Simulation summary

Within DD-PBE0, interstitial oxygen in amorphous indium gallium zinc oxide (In:Ga:Zn = 3:2:1) (at a site where it rests at charge 0 as a peroxide ion, with O bonded to Ga at 1.94 Å, Ga at 2.00 Å, and O bonded to Zn at 1.97 Å, Zn at 2.35 Å) (remark: a learned potential made the glass; not checked against measurements, and a related check on crystals missed; a single hole may be bound too weakly; one site in one model) is found to have an effective correlation energy U of -0.31 eV. Within HISS, interstitial H near the a-SiO₂/a-InGaZnO₄ interface (amorphous InGaZnO₄ layer, 1.0 Å away from interface 1, bonded to 1 oxygen when the charge is +1 and to 2 gallium when it is -1) (remark: one site in one model; the same calculation in HSE06 missed its lab check) is found to have a U_eff (q = 0) of -4.30 eV.